First-principles data

DFT-r2SCAN run on Ge2SiC [Cm], +1.5% uniaxial strain along [001] finished: distance from Si to its farthest first-shell neighbor = 2.446 angstrom, average strain perpendicular to the loading direction = -0.306 %